With TASK, we obtain for D022 Al3Ti (I4/mmm) (D0_22 structure) (remark: not checked against measurements) a resistivity–mean free path product for transport along a, constant-λ approximation of 14.0 ×10⁻¹⁶ Ω m², a product of bulk resistivity and electron mean free path for current along c, with constant mean free path of 14.9 ×10⁻¹⁶ Ω m² and a (ρ₀λ)_avg, average over transport directions, constant mean free path of 14.3 ×10⁻¹⁶ Ω m².
With DFT (r2SCAN), we obtain for ZrCo2Si2 (I4/mmm) (remark: not checked against measurements) a resistivity–mean free path product for transport along a, constant-λ approximation of 16.8 ×10⁻¹⁶ Ω m², a product of bulk resistivity and electron mean free path for current along c, with constant mean free path of 8.69 ×10⁻¹⁶ Ω m² and a (ρ₀λ)_avg, average over transport directions, constant mean free path of 12.8 ×10⁻¹⁶ Ω m².
Calculations on Ca2Pt2Ge (C2/c) (r2SCAN-relaxed structure, b < c < a) with DFT-PBEsol yield a ρλ product (constant mean free path, from the direction-averaged conductivity) of 19.4 ×10⁻¹⁶ Ω m².
With DFT-PBEsol, we obtain for CoGa3 (P4_2/mnm) (r2SCAN-optimized geometry) a resistivity–mean free path product for transport along a, constant-λ approximation of 37.0 ×10⁻¹⁶ Ω m², a product of bulk resistivity and electron mean free path for current along c, with constant mean free path of 31.0 ×10⁻¹⁶ Ω m² and a ρλ product (constant mean free path, from the direction-averaged conductivity) of 34.7 ×10⁻¹⁶ Ω m².